Calculated properties

At the HSE03 level, Rh in P63/mmc shows a near-Fermi-level density of states (DOS, window half-width ≈ 0.2 eV) of 1.194 states/eV per atom and an average vF of 4.421 10⁵ m/s.

According to rVV10, Sn2TiS2Se4 in No. 164 (+3% equibiaxial strain in (0001)) has a strain energy of 15.29 meV/atom and a mean in-plane stress σ∥ (positive = tensile) of 3.154 GPa.

According to MACE-MPA-0 (machine-learned potential), MgPt2Al in No. 139 has a C44 of 80.88 GPa, a Poisson's ratio (Voigt–Reuss–Hill average) of 0.341, a longitudinal wave speed cL in a polycrystal of 4.418 km/s, a S-wave velocity of the polycrystalline material of 2.169 km/s and a θD from elastic constants of 293.4 K.

At the r²SCAN level, SnGe in No. 166 (-2% equibiaxial strain in (0001)) shows a near-Fermi-level density of states (DOS, window half-width ≈ 0.2 eV) of 0.155 states/eV per atom, an average vF of 5.652 10⁵ m/s, a strain energy of 8.089 meV/atom and a mean in-plane stress σ∥ (positive = tensile) of -2.164 GPa.

According to r²SCAN, Fe4GaZn in No. 2 has a computed energy band gap of 0.00 eV.

At the PBEsol level, AgAuO2 in No. 47 (remark: doubtful) shows a direction-averaged Drude plasma frequency of 2.528 eV.

At the mBEEF level, La3ScO in No. 221 shows an atomic volume of 26.5 Å³ per atom.

At the PBEsol level, Fe2Si in No. 164 (+1% (0001) biaxial strain, out-of-plane dimension fixed) (remark: without LO-TO splitting) shows a highest-frequency Γ mode without LO–TO splitting of 355 cm⁻¹.

At the r²SCAN level, KMgAuSe2 in P2/c shows an atomic volume of 27.7 Å³ per atom.

According to HISS, CuAl2 in No. 11 has a computed energy band gap of 0.00 eV. Experimentally, CuAl2 (CuAl2 type, I4/mcm) has a band gap of 0 eV (a metal, no gap).

At the r²SCAN level, Ca2Hg2SiGe in No. 187 shows a C33 of 58.75 GPa, a C44 of 27.92 GPa, a Poisson's ratio (Voigt–Reuss–Hill average) of 0.247, a longitudinal wave speed cL in a polycrystal of 3.790 km/s, a S-wave velocity of the polycrystalline material of 2.196 km/s and a θD from elastic constants of 251.5 K.

At the PET-OMat-S+D3(BJ) (machine-learned potential) level, AgGaGeSeS3 in P1 shows an enthalpy of formation of -0.47 eV atom⁻¹.